Computed values

With r2SCAN+rVV10 on rev-vdW-DF2 geometries, we obtain for an ordered monolayer of the alcohol C12H26O (R-OH → RO* + ½ H2, R = dodecyl) on bare Ir(111) surface (5.24 molecules per nm², 1 per cell) (remark: not checked against measurements; a thicker slab probably binds a little more strongly) an energy change per molecule on reaction of the gas with the uncoated surface (negative if energy is released) of -0.89 eV.
Calculations on an ordered monolayer of the amine C12H27N (R-NH2 → RNH2*, R = dodecyl) on bare wurtzite ZnO(10-10) (2.98 molecules per nm², 1 per cell) with BEEF-vdW on rev-vdW-DF2 geometries (remark: not checked against measurements) yield an energy change per molecule on reaction of the gas with the uncoated surface (negative if energy is released) of -1.92 eV.